r²SCAN+U shifted to the HSE06 gap predicts that Cl4 F3 Mn2 Rb3 [Imm2, no. 44] has an index of refraction along a at a wavelength of 589 nm of 1.60, a RI at 589 nm (along b) of 1.63 and a refractive index along the c axis at 589 nm of 1.66.

r²SCAN+rVV10 shifted to the HSE06 gap predicts that K1 La1 Po2 [R-3m, no. 166] has a n$_{⊥c}$ (λ = 589 nm) of 3.11 and a refractive index along the c axis at 589 nm of 2.75.

r²SCAN shifted to the HSE06 gap predicts that Cu2 S1 Se2 Zr1 [C2/m, no. 12] has a refractive index at 589 nm for light polarized at 38° to a of 3.66, a RI at 589 nm (along b) of 3.80 and an index of refraction at 589 nm for light polarized 33° from the c-axis of 4.02.

r²SCAN shifted to the HSE06 gap gives magnesium iodate (Mg(IO$_{3}$)$_{2}$) [P2$_{1}$, no. 4] a RI at 589 nm (along b) of 1.83, a refractive index at 589 nm for light polarized at 4° to a of 2.02 and a refractive index at 589 nm for light polarized nearly perpendicular to the ab plane of 2.02.

r²SCAN+rVV10 shifted to the HSE06 gap predicts that Cu3 F2 O6 Te2 [C2/m, no. 12] has an index of refraction at 589 nm for light polarized 45° from the c-axis of 1.94, a RI at 589 nm (along b) of 2.18 and a refractive index at 589 nm for light polarized at 30° to a of 2.19.

r²SCAN+rVV10 shifted to the HSE06 gap gives C$_{10}$H$_{18}$N$_{4}$O$_{3}$ [Cmcm, no. 63] an index of refraction along a at a wavelength of 589 nm of 1.91, a RI at 589 nm (along b) of 1.54 and a refractive index along the c axis at 589 nm of 1.86.

r²SCAN shifted to the HSE06 gap predicts that K3CeSc2S6 [C2/m] has a refractive index along c* at a wavelength of 589 nm of 2.03, a RI at 589 nm (along b) of 2.16 and an index of refraction along a at a wavelength of 589 nm of 2.16.

r²SCAN shifted to the HSE06 gap gives BiInO3 [Pcca] an index of refraction along a at a wavelength of 589 nm of 2.32, a RI at 589 nm (along b) of 2.30 and a refractive index along the c axis at 589 nm of 2.21.

r²SCAN shifted to the HSE06 gap gives F7 Pb2 Rh1 [P2$_{1}$/c, no. 14] a RI at 589 nm (along b) of 1.82, an index of refraction at 589 nm for light polarized 28° from the c-axis of 1.83 and a refractive index at 589 nm for light polarized at 29° to a of 1.84.

r²SCAN+rVV10 shifted to the HSE06 gap gives C$_{22}$H$_{28}$N$_{2}$O$_{6}$ [P-1, no. 2] a refractive index at 589 nm for light polarized at 47° to a of 1.71, a refractive index for 589 nm light polarised at an angle of 37° to the b-axis of 1.74 and an index of refraction at 589 nm for light polarized 15° from the c-axis of 1.95.

r²SCAN shifted to the HSE06 gap predicts that As2 Ca1 O8 Zr1 [I-4m2, no. 119] has a n$_{⊥c}$ (λ = 589 nm) of 1.84 and a refractive index along the c axis at 589 nm of 1.96.

r²SCAN+rVV10 shifted to the HSE06 gap gives BaSrTiSe4 [P21/m] an index of refraction at 589 nm for light polarized 19° from the c-axis of 2.63, a refractive index at 589 nm for light polarized at 37° to a of 2.67 and a RI at 589 nm (along b) of 2.70.

r²SCAN+rVV10 shifted to the HSE06 gap predicts that Rb5AuBr4 [I4/mmm] has a n$_{⊥c}$ (λ = 589 nm) of 1.79 and a refractive index along the c axis at 589 nm of 1.77.

r²SCAN shifted to the HSE06 gap gives Si19Te8 [R3c] a n$_{⊥c}$ (λ = 589 nm) of 6.08 and a refractive index along the c axis at 589 nm of 5.74.

r²SCAN shifted to the HSE06 gap predicts that Dy1 K1 O8 W2 [C2/c, no. 15] has an index of refraction at 589 nm for light polarized 64° from the c-axis of 2.07, a refractive index at 589 nm for light polarized at 23° to a of 2.12 and a RI at 589 nm (along b) of 2.12.

r²SCAN shifted to the HSE06 gap gives Gd1 Na2 O4 Y1 [I-4m2, no. 119] a n$_{⊥c}$ (λ = 589 nm) of 1.86 and a refractive index along the c axis at 589 nm of 1.90.

r²SCAN+rVV10 shifted to the HSE06 gap gives C$_{15}$H$_{13}$BrO$_{5}$S [P-1, no. 2] a refractive index at 589 nm for light polarized at 24° to a of 1.62, a refractive index for 589 nm light polarised at an angle of 20° to the b-axis of 1.93 and an index of refraction at 589 nm for light polarized 36° from the c-axis of 1.97.

r²SCAN+rVV10 shifted to the HSE06 gap gives K2 P1 [R-3m, no. 166] a n$_{⊥c}$ (λ = 589 nm) of 2.16 and a refractive index along the c axis at 589 nm of 3.58.

r²SCAN shifted to the HSE06 gap + spin-orbit coupling gives Bi1 Cu2 Ga1 Se4 [I-42m, no. 121] a n$_{⊥c}$ (λ = 589 nm) of 2.93 and a refractive index along the c axis at 589 nm of 3.55.

r²SCAN+rVV10 shifted to the HSE06 gap gives CuCd3Cl8 [C2/m] an index of refraction at 589 nm for light polarized 18° from the c-axis of 1.84, a RI at 589 nm (along b) of 1.88 and a refractive index at 589 nm for light polarized at 19° to a of 1.93.

r²SCAN+rVV10 shifted to the HSE06 gap predicts that Li2TiCl6 [R-3] has a n$_{⊥c}$ (λ = 589 nm) of 2.09 and a refractive index along the c axis at 589 nm of 2.07.

r²SCAN shifted to the HSE06 gap gives N6 Na3 Pu1 U2 [C2/m, no. 12] an index of refraction at 589 nm for light polarized 37° from the c-axis of 2.30, a refractive index at 589 nm for light polarized at 49° to a of 3.35 and a RI at 589 nm (along b) of 3.63.

r²SCAN+U+rVV10 shifted to the HSE06 gap predicts that Cs2MoBr2F4 [I4/mmm] has a n$_{⊥c}$ (λ = 589 nm) of 1.71 and a refractive index along the c axis at 589 nm of 1.91.

r²SCAN shifted to the HSE06 gap + spin-orbit coupling gives ytterbium(II) bromide (YbBr$_{2}$) [Pbcn, no. 60] an index of refraction along a at a wavelength of 589 nm of 1.92, a RI at 589 nm (along b) of 1.97 and a refractive index along the c axis at 589 nm of 1.99.

r²SCAN+rVV10 shifted to the HSE06 gap gives Mo1 Nd2 O12 Te3 [Pnma, no. 62] an index of refraction along a at a wavelength of 589 nm of 2.06, a RI at 589 nm (along b) of 2.21 and a refractive index along the c axis at 589 nm of 2.14.

r²SCAN shifted to the HSE06 gap predicts that F2 K1 Nb1 O2 [P2$_{1}$/m, no. 11] has an index of refraction at 589 nm for light polarized 30° from the c-axis of 1.70, a RI at 589 nm (along b) of 1.82 and a refractive index at 589 nm for light polarized at 16° to a of 1.90.

r²SCAN shifted to the HSE06 gap + spin-orbit coupling predicts that Ba1 F6 Ir1 Na1 [P312, no. 149] has a n$_{⊥c}$ (λ = 589 nm) of 1.51 and a refractive index along the c axis at 589 nm of 1.52.

r²SCAN+rVV10 shifted to the HSE06 gap predicts that Bi2 Na1 Pa1 S6 [R3, no. 146] has a n$_{⊥c}$ (λ = 589 nm) of 3.17 and a refractive index along the c axis at 589 nm of 3.12.

r²SCAN+rVV10 shifted to the HSE06 gap gives K2MgBr2Cl2 [I4/mmm] a n$_{⊥c}$ (λ = 589 nm) of 1.69 and a refractive index along the c axis at 589 nm of 1.71.

r²SCAN shifted to the HSE06 gap + spin-orbit coupling gives RbCaBiBr6 [P312] a n$_{⊥c}$ (λ = 589 nm) of 2.04 and a refractive index along the c axis at 589 nm of 2.02.

r²SCAN shifted to the HSE06 gap gives tungsten(VI) oxide (WO$_{3}$) [P6$_{3}$cm, no. 185] a n$_{⊥c}$ (λ = 589 nm) of 2.26 and a refractive index along the c axis at 589 nm of 2.22. Experiment gives WO3 (P21/c) a refractive index of 2.5 (single crystal, 298 K, mean of principal indices, modified Chaulnes method) and a refractive index of 2.3.

r²SCAN+rVV10 shifted to the HSE06 gap predicts that At1 Cl5 Zr2 [Amm2, no. 38] has an index of refraction along a at a wavelength of 589 nm of 0.58, a RI at 589 nm (along b) of 1.98 and a refractive index along the c axis at 589 nm of 2.17.